Simulation summary

Q: What does DFT-r2SCAN give for cubic NaCaNbBiO<sub>6</sub> (F-43m, #216)?
A: The heat of formation is -2.21 eV atom⁻¹.

Task: estimate the DFT-PBE result for tetragonal RuMoGeSi<sub>3</sub> (P4mm, #99) (remark: doubtful: it includes the strain energy of another functional's geometry).
Answer: heat of formation -0.25 eV atom⁻¹